Within r2SCAN+U, MgCr₃(SO₄)₃(SeO₄)₃ [P1] is found to have a band gap pressure coefficient of 27.4 meV/GPa, a calculated band-gap deformation potential dE_g/d ln V of -1.50 eV, a calculated volume deformation potential of the minimum direct band gap of -1.73 eV, a relative change in magnetic moment per unit volumetric strain, (dM/M)/(dV/V) of 0.27 and a bulk modulus (K) of 54.9 GPa.
Within r²SCAN, TiVNi6 [P-6m2] is found to have a real part of the dielectric function at 633 nm of -0.99 and an imaginary part of the dielectric constant at a wavelength of 633 nm of 44.
CsRbGa₃ [I4/mmm] was studied in r2SCAN with spin–orbit coupling, where its magnitude of the valence-band spin splitting equals 0.00 meV, its valence-band spin-splitting coefficient α equals 0.00 eV Å, its conduction-band spin splitting equals 0.00 meV and its spin-splitting coefficient α for conduction electrons equals 0.00 eV Å.
KLaPuCl₆ [P3̄1c] was studied in r2SCAN+rVV10, where its minimum lanthanum–chlorine bond distance d_min equals 2.81 Å, its minimum plutonium–chlorine bond distance d_min equals 2.83 Å and its minimum potassium–chlorine bond distance d_min equals 3.10 Å.
Within r²SCAN, SrGaAsO [P6₃mc] is found to have a bulk modulus B0 of 65 GPa.
Within r2SCAN+rVV10, CsAg₂NbBr₈ [P1̄] is found to have a calculated VBM–CBM gap of 0.25 eV.
Ca₂Mg₂Al₁₅ [R3̄m] was studied in r²SCAN, where its absolute value of the nuclear quadrupole coupling constant of magnesium equals 0.943 MHz and its Mg NQR frequency ν_NQR (highest line) equals 0.283 MHz.
Mn3Ga2Br8 [C2/m] was studied in r2SCAN+U+rVV10, where its mean atomic volume equals 29.5 Å3/atom.
Y₄CoRu [C2/c] was studied in r²SCAN, where its plasma frequency equals 2.09 eV, its root-mean-square Fermi velocity equals 2.37 ×10⁵ m/s, its bulk resistivity × electron mean free path equals 29.5 ×10⁻¹⁶ Ω m², its smallest intraband plasma frequency equals 1.76 eV, its largest principal plasma frequency equals 2.38 eV and its electrical resistivity times electron mean free path (ρ·λ) for transport along the best axis equals 23.1 ×10⁻¹⁶ Ω m².
Within r²SCAN, Ni₂CoSe₂ [Ibam] is found to have a ρλ along the worst axis of 105 ×10⁻¹⁶ Ω m².
C₂₆H₁₀F₂N₄Se₂ [P1̄] was studied in HSE06, where its calculated lowest direct bandgap equals 0.86 eV and its calculated fundamental gap including spin–orbit effects equals 0.81 eV.
Within r²SCAN, BaCa₂Y₆O₁₂ [P6̄] is found to have a splitting of the top two valence bands of 0.00 eV.